the first transition state in the aqueous cleavage of the Si-O bond of Si(OSiH3)(OH)2-OSiH3 (a cluster model of SiO2) by water (helped by NH3), 3 further explicit waters, etchant at 1 mol/L, associative path; at this point: Si-O forms and H transfer | B3LYP-D4/C-PCM | Si-O distance (bond to the leaving group) 1.677 Å | magnitude of the imaginary frequency 540 cm-1 | Si-O distance (forming bond) 1.932 Å | angle between the forming bond and the bond to the leaving group 86 degrees
hydroxylated monoclinic ZrO₂(1̄11) with 4.5 bridging OH nm⁻², reaction C6H11* + H2 → C6H12 + H* at a full inhibitor layer of 3-hexyne (bound by hexyne + H* → C6H11*; 3.0 per nm²), lateral cell area: 1.33 nm² | optB88-vdW//r2SCAN+rVV10 (remark: r2SCAN+rVV10 missed its lab check on layers' densities and losses; the reference surface relaxed to a lower form) | transition-state energy (relative to the separated reactants) 2.61 eV | reaction energy (from the separated reactants to the adsorbed products) -0.49 eV | reaction energy (from the separated reactants to the separated products) 0.32 eV | desorption energy of the gaseous product 0.81 eV
TS2 for cleavage of the In–As bond of the InAs model cluster In(OH)₂(H₂O)-AsH₂ by HBr in water, 3 further explicit waters, etchant at 1 mol/L, its parts already together, a path on which the metal first binds the new group; at this point: 3 H transfers | ωB97M-V/SMD//B3LYP-D4 | In-As Wiberg bond order (bond to the leaving group) 0.75 | intrinsic atomic orbital charge on the central In 1.22 e | intrinsic atomic orbital charge on the leaving As 0.10 e
PH₃ on Si(100)(2×1) with a single OH and a single H on each dimer, the OH groups aligned on one side of the row, adsorbed without dissociation, 0.85/nm² | RPA@PBEsol//r2SCAN+rVV10 (remark: not checked against measurements) | adsorption energy (negative if bound) -0.24 eV
splitting of surface-bound BN into adsorbed boron and nitrogen atoms on Al-terminated RuAl(100) | harmonic transition-state theory on optB88-vdW//rev-vdW-DF2 (remark: the same calculation in rev-vdW-DF2 missed its lab check on barriers) | log10 of the forward rate constant in s⁻¹ (200 °C) -11.4 | log10 of the forward rate constant in s⁻¹ (300 °C) -7.3 | log10 of the forward rate constant in s⁻¹ (400 °C) -4.3 | log10 of the backward rate constant in s⁻¹ (300 °C, per site at unit coverages) 5.4
bare (111) face of copper, reaction [C5HF6O2]* + HfCl4 → Cl* + [C5HF6O2]HfCl3* at a full inhibitor layer of hexafluoroacetylacetone (enol) (bound by Hhfac → C5HO2F6* + ½ H2; 2.7 per nm²), supercell area 1.48 nm², p_gas = 10 Pa | transition-state theory on r2SCAN+rVV10 (remark: not checked against measurements; a higher saddle may lie on the way; a product has no bond to the surface, and might desorb; from a constrained structure, not a true saddle; the top may be a constrained point on the way into the layer; with estimated vibrations) | log10 of the net rate per site in s⁻¹, ignoring competing reactions (150 °C) -2.2 | log10 of the net rate per site in s⁻¹, ignoring competing reactions (250 °C) -1.6 | log10 of the net rate per site in s⁻¹, ignoring competing reactions (350 °C) -1.6
polar orthorhombic (Pca21) ZrO₂ with Si on 6.25% of the cation sites, (001)-oriented film at -2% epitaxial strain, biaxial, one Zr₃₀Si₂O₆₄ special quasirandom structure, uniform switching through the Pbcm phase, oxygen ions passing through the cation planes | PBEsol (remark: the same calculation in r2SCAN+rVV10 missed its lab check; real films switch at far lower fields) | intrinsic coercive field from the path's steepest slope (forward) 19.5 MV/cm | intrinsic coercive field from the path's steepest slope (backward) 14.9 MV/cm
hydrolytic Si–N scission mediated by aqueous NH₃ in a Si(NHSiH₃)₂F-NHSiH₃ cluster representing silicon nitride, 3 additional explicit H₂O, etchant at 1 mol L⁻¹, associative reaction path | ωB97M-V/SMD//B3LYP-D4 (remark: this method missed its lab check; a lower path may exist; ωB97M-V's Si-N barriers are far below those from measured etch rates) | Gibbs energy barrier at 25 °C (largest rise from the reactants or any minimum reached first) 48.9 kJ/mol | log10 of the Eyring rate per bond in s⁻¹ (25 °C, 1 mol/L of etchant) 4.2 | log10 of the second-order Eyring rate constant per bond in L mol⁻¹ s⁻¹ (25 °C, dilute limit) 4.2
the reaction Al(hfac)* → Al* + hfac* on Ru(0001), hfac: hexafluoroacetylacetonate | harmonic transition-state theory on optB88-vdW//rev-vdW-DF2 (remark: the same calculation in rev-vdW-DF2 missed its lab check on barriers) | log10 of the forward rate constant in s⁻¹ (200 °C) -1.8 | log10 of the forward rate constant in s⁻¹ (300 °C) 0.9 | log10 of the forward rate constant in s⁻¹ (400 °C) 2.8 | log10 of the backward rate constant in s⁻¹ (300 °C, per site at unit coverages) 10.3
a free-standing (101) film of 5 cation layers cut from tetragonal (P42/nmc) HfO2, indexed on a 3.6 × 3.6 × 5.2 Å cell, with 4 H2O taken up on each face per 45 Å² cell | one-shot HSE06 on r2SCAN+rVV10 orbitals and geometries (remark: this method missed its lab check; it may have no barrier to the lower form; some molecules are loosely bound and turn easily; sensitive to the arrangement of H; only metastable; the k-mesh can miss a band edge) | ionisation energy (from the bulk band edge, face with the higher vacuum level) 7.20 eV | ionisation energy (from the bulk band edge, face with the lower vacuum level) 6.96 eV
gaseous RuClBr2⁺, triplet, cation of: dibromochlororuthenium | PBE0-D3(BJ)//ωB97X-D3(BJ) (remark: a ground state's spin is unsure) | electronic energy of the quintet relative to the triplet 0.03 eV
reaction Ir(MeCp)(cod)* + O* → Ir(cyclo[CCH2CH2CHCHCH2CH2CH])(MeCp)* + OH* on Ir(111), cod: 1,5-cyclooctadiene | rev-vdW-DF2 (remark: this method missed its lab check; a lower path, on which other bonds change too, may exist) | activation barrier from the separately adsorbed reactants 1.08 eV